Formula & System & Theory & Remark & Result \\
\hline
vacuum-separated Hf$_{0.5}$Zr$_{0.5}$O$_{2}$ (100) slab containing 8 cation planes and constructed from the nonpolar orthorhombic structure (space group Pbcn) & indexed with a = 4.9 Å, b = 5.7 Å, c = 5.2 Å, alternating Hf/Zr layers, no adsorbates & HSE06 on r²SCAN+rVV10 geometries & not checked against measurements; the k-mesh can miss a band edge & electron affinity measured from the bulk E$_{C}$ to the mean of the two surface vacuum levels 2.38 eV \\
freestanding (210)-oriented antipolar Pbca ZrO$_{2}$ thin film with a thickness of 7 cation layers & Miller indices referred to a 10.1 × 5.3 × 5.1 Å cell, clean surface & one-shot HSE06 on r²SCAN+rVV10 orbitals and geometries & not checked against measurements; the k-mesh can miss a band edge & bulk-referenced EA on the higher-vacuum-level side of the slab 1.56 eV; E$_{ea}$ relative to the bulk conduction-band edge (face with the lower vacuum energy) 1.43 eV \\
Pca2_1 HfO$_{2}$ (111) slab in vacuum (5 cation layers) & bulk polarization along c, 1×2 supercell, OH⁻ on the positive termination and H⁺ on the negative one, each at a coverage of 1 per 90 Å² cell & r²SCAN+rVV10 & not checked against measurements; sensitive to the arrangement of H; the k-mesh can miss a band edge & electron affinity from the bulk CBM at the positive polar surface 1.64 eV; depth of the bulk conduction band minimum below the vacuum level of the negative polar face 2.55 eV \\